Computed values

At the HSE06 on r²SCAN geometries level, an H atom (of a hydroxyl; nearest O at 1.002 and 1.64 Å; its O has Ga at 1.84 Å (which has 4 O), In at 2.11 Å (6 O)) at an O vacancy holding two H (charge +2; as one H on metal and a hydroxyl; the missing O was bonded to 1 In, 1 Ga and 1 Zn; nearest metals Zn at 1.9 Å, Ga at 2.1 Å, In at 2.9 Å, Ga at 3.3 Å and Ga at 3.3 Å) in amorphous InGaZnO_x (In/Ga/Zn molar ratio 1/2/1) (remark: such values missed their lab check, which had only other elements; a learned potential made the glass) shows a quadrupole coupling C_Q of ²H of 0.185 MHz and a field-gradient asymmetry η of 0.13.
According to r²SCAN, an H atom (of a hydroxyl; nearest O at 0.974 and 2.16 Å; its O has Zn at 1.96 Å (which has 5 O), Zn at 2.03 Å (4 O), In at 2.56 Å (4 O)) at interstitial H (charge -1; as a hydroxyl; nearest metals Zn at 2.4 Å, Zn at 2.4 Å, Zn at 2.4 Å, Ga at 2.6 Å and In at 2.7 Å) in amorphous InGaZnO_x (In/Ga/Zn molar ratio 1/3/2) (remark: such values missed their lab check, which had only other elements; a learned potential made the glass; metals trap two of the electrons, and in HSE06 such forms are almost never as stable as charge +1; includes a lasting rearrangement of the glass) has a quadrupole coupling C_Q of ²H of 0.266 MHz and a field-gradient asymmetry η of 0.03.
At the HSE06 on r²SCAN geometries level, an H atom (neighbours Ga at 1.68 Å (which has 4 O), Ga at 1.72 Å (4 O); nearest O at 2.47 and 2.51 Å) at an O vacancy with one H 3.6 Å away (charge -1; as H on metal; the missing O was bonded to 1 In and 2 Ga; the metals nearest to the vacant site are In at 1.5 Å, Ga at 1.7 Å, In at 2.5 Å, Ga at 3.0 Å and Ga at 3.3 Å) in amorphous In-Ga oxide (In:Ga = 1:2) (remark: such values missed their lab check, which had only other elements; a learned potential made the glass; metals trap two of the electrons, and in HSE06 such forms are almost never as stable as charge +1) shows a quadrupole coupling C_Q of ²H of 0.092 MHz and a field-gradient asymmetry η of 0.18.
According to r²SCAN, an H atom (neighbours Ga at 1.58 Å (which has 3 O); nearest O at 2.63 and 2.64 Å; H at 1.88 Å) at an O vacancy holding two H (charge +2; as one H on metal and a hydroxyl; the missing O was bonded to 1 Ga and 3 Zn; nearest metals Ga at 1.7 Å, Zn at 2.3 Å, Zn at 2.8 Å, Zn at 3.0 Å and Zn at 3.4 Å) in amorphous Ga-Zn oxide (Ga:Zn = 1:2) (remark: such values missed their lab check, which had only other elements; a learned potential made the glass) has a quadrupole coupling C_Q of ²H of 0.073 MHz and a field-gradient asymmetry η of 0.10.
At the r²SCAN level, an H atom (neighbours Zn at 1.65 Å (which has 3 O), Ga at 1.78 Å (4 O); nearest O at 2.52 and 2.53 Å) at an O vacancy holding one H (charge +1; as H on metal; the missing O was bonded to 1 Ga and 2 Zn; nearest metals Zn at 2.0 Å, Ga at 2.1 Å, Zn at 2.3 Å, Ga at 2.9 Å and Ga at 3.2 Å) in amorphous Ga-Zn-O with Ga:Zn = 1:1 (remark: such values missed their lab check, which had only other elements; a learned potential made the glass) shows a quadrupole coupling C_Q of ²H of 0.064 MHz and a field-gradient asymmetry η of 0.32.
According to r²SCAN, an H atom (of a hydroxyl; nearest O at 0.982 and 1.76 Å; its O has Ga at 1.86 Å (which has 5 O), In at 2.26 Å (6 O)) at interstitial H (charge +1; as a hydroxyl; nearest metals Ga at 2.3 Å, Ga at 2.5 Å, Ga at 2.7 Å, In at 2.9 Å and In at 3.1 Å) in amorphous In-Ga-O with In:Ga = 1:5 (remark: such values missed their lab check, which had only other elements; a learned potential made the glass) has a quadrupole coupling C_Q of ²H of 0.237 MHz and a field-gradient asymmetry η of 0.03.
At the r²SCAN level, an H atom (neighbours In at 1.85 Å (which has 5 O), In at 1.92 Å (5 O); nearest O at 2.82 and 2.83 Å) at an O vacancy holding one H (charge -1; as H on metal; the missing O was bonded to 2 In and 1 Ga; nearest metals In at 1.9 Å, In at 2.0 Å, Ga at 2.8 Å, In at 3.4 Å and In at 3.4 Å) in amorphous In-Ga-O with In:Ga = 2:1 (remark: such values missed their lab check, which had only other elements; a learned potential made the glass; it may ionize in a larger cell; metals trap two of the electrons, and in HSE06 such forms are almost never as stable as charge +1; includes a lasting rearrangement of the glass) shows a quadrupole coupling C_Q of ²H of 0.067 MHz and a field-gradient asymmetry η of 0.12.
At the LAK on r²SCAN geometries level, an H atom (neighbours Zn at 1.73 Å (which has 3 O), In at 1.87 Å (3 O); nearest O at 2.65 and 2.69 Å) at an O vacancy with one H 4.3 Å away (charge +1; as H on metal; the missing O was bonded to 2 In and 1 Ga; the metals nearest to the vacant site are Ga at 1.9 Å, In at 2.4 Å, In at 2.9 Å, Zn at 3.3 Å and Zn at 4.0 Å) in a-InGaZnO₄ at a low density of 4.75 g/cm³ (remark: such values missed their lab check, which had only other elements; a learned potential made the glass) shows a quadrupole coupling C_Q of ²H of 0.052 MHz and a field-gradient asymmetry η of 0.55.
According to HSE06 on r²SCAN geometries, an H atom (neighbours Zn at 1.58 Å (which has 3 O), In at 1.95 Å (5 O); nearest O at 2.54 and 2.85 Å) at interstitial H (charge -1; as H on metal; nearest metals Zn at 1.6 Å, In at 1.9 Å, Zn at 2.4 Å, Zn at 3.1 Å and Zn at 3.4 Å) in amorphous In-Zn oxide (In:Zn = 1:3) (remark: such values missed their lab check, which had only other elements; a learned potential made the glass; usually not the lowest form at this charge) has a quadrupole coupling C_Q of ²H of 0.090 MHz and a field-gradient asymmetry η of 0.15.
At the r²SCAN level, an H atom (of a hydroxyl; nearest O at 0.978 and 1.84 Å; its O has In at 2.09 Å (which has 5 O), In at 2.16 Å (6 O)) at an O vacancy holding two H (charge +2; as one H on metal and a hydroxyl; the missing O was bonded to 2 In and 1 Zn; nearest metals Zn at 1.8 Å, In at 2.2 Å, In at 2.5 Å, In at 3.4 Å and In at 3.4 Å) in amorphous In-Zn-O with In:Zn = 5:1 (remark: such values missed their lab check, which had only other elements; a learned potential made the glass) shows a quadrupole coupling C_Q of ²H of 0.253 MHz and a field-gradient asymmetry η of 0.07.
According to HSE06 on r²SCAN geometries, an H atom (neighbours In at 1.74 Å (which has 4 O); nearest O at 2.67 and 2.84 Å) at interstitial H (charge -1; as H on metal; nearest metals In at 1.7 Å, Zn at 2.7 Å, Zn at 2.9 Å, Ga at 3.3 Å and Ga at 3.8 Å) in amorphous InGaZnO_x (In/Ga/Zn molar ratio 2/3/1) (remark: such values missed their lab check, which had only other elements; a learned potential made the glass; usually not the lowest form at this charge; includes a lasting rearrangement of the glass) has a quadrupole coupling C_Q of ²H of 0.059 MHz and a field-gradient asymmetry η of 0.13.
At the r²SCAN level, an H atom (neighbours Zn at 1.60 Å (which has 4 O), Zn at 1.68 Å (2 O); nearest O at 2.60 and 2.82 Å) at an O vacancy holding one H (charge -1; as H on metal; the missing O was bonded to 2 In and 2 Zn; nearest metals Zn at 1.7 Å, Zn at 1.9 Å, In at 2.4 Å, Zn at 2.5 Å and Ga at 3.2 Å) in amorphous In-Ga-Zn oxide (In:Ga:Zn = 3:1:1) (remark: such values missed their lab check, which had only other elements; a learned potential made the glass; it may ionize in a larger cell; metals trap two of the electrons, and in HSE06 such forms are almost never as stable as charge +1; includes a lasting rearrangement of the glass) shows a quadrupole coupling C_Q of ²H of 0.100 MHz and a field-gradient asymmetry η of 0.06.
According to LAK on r²SCAN geometries, an H atom (of a hydroxyl; nearest O at 1.011 and 1.63 Å; its O has Zn at 1.95 Å (which has 4 O), Zn at 2.07 Å (4 O), Zn at 2.17 Å (4 O)) at interstitial H (charge +1; as a hydroxyl; nearest metals Zn at 2.3 Å, Zn at 2.4 Å, Zn at 2.8 Å, Zn at 2.8 Å and Zn at 2.8 Å) in amorphous In-Zn oxide (In:Zn = 1:5) (remark: such values missed their lab check, which had only other elements; a learned potential made the glass) has a quadrupole coupling C_Q of ²H of 0.167 MHz and a field-gradient asymmetry η of 0.10.
According to HSE06 on r²SCAN geometries, an H atom (neighbours Zn at 1.77 Å (which has 3 O), In at 1.84 Å (5 O); nearest O at 2.33 and 2.55 Å) at an O vacancy holding one H (charge -1; as H on metal; the missing O was bonded to 4 In; nearest metals In at 1.7 Å, In at 1.8 Å, In at 2.2 Å, In at 2.4 Å and Zn at 3.2 Å) in amorphous In-Ga-Zn oxide (In:Ga:Zn = 5:1:3) (remark: such values missed their lab check, which had only other elements; a learned potential made the glass; it may ionize in a larger cell; metals trap two of the electrons, and in HSE06 such forms are almost never as stable as charge +1) has a quadrupole coupling C_Q of ²H of 0.045 MHz and a field-gradient asymmetry η of 0.48.
According to HSE06 on r²SCAN geometries, an H atom (of a hydroxyl; nearest O at 0.968 and 2.25 Å; its O has Zn at 1.96 Å (which has 5 O), Zn at 2.02 Å (4 O), Zn at 2.03 Å (4 O)) at interstitial H (charge +1; as a hydroxyl; nearest metals Zn at 2.5 Å, Zn at 2.6 Å, Zn at 2.6 Å, Zn at 2.7 Å and Zn at 2.9 Å) in amorphous In-Zn-O with In:Zn = 1:2 (remark: such values missed their lab check, which had only other elements; a learned potential made the glass) has a quadrupole coupling C_Q of ²H of 0.290 MHz and a field-gradient asymmetry η of 0.02.
At the HSE06 on r²SCAN geometries level, an H atom (neighbours Ga at 1.62 Å (which has 3 O), In at 2.26 Å (4 O); nearest O at 2.62 and 2.67 Å) at an O vacancy holding one H (charge +1; as H on metal; the missing O was bonded to 3 In and 1 Ga; nearest metals Ga at 1.7 Å, In at 2.4 Å, In at 2.4 Å, In at 2.8 Å and Zn at 3.5 Å) in amorphous InGaZnO_x (In/Ga/Zn molar ratio 5/1/6) (remark: such values missed their lab check, which had only other elements; a learned potential made the glass) shows a quadrupole coupling C_Q of ²H of 0.072 MHz and a field-gradient asymmetry η of 0.11.